At the HSE06 on r2SCAN+rVV10 geometries level, zinc blende Al0.75Sc0.25N co-doped with 8.33% Ca and 8.33% Hf on the cation sites (fully relaxed, single Al28Sc12Hf4Ca4N48 SQS) (remark: this method missed its lab check) shows a computed E_g (counting any defect levels) of 3.05 eV.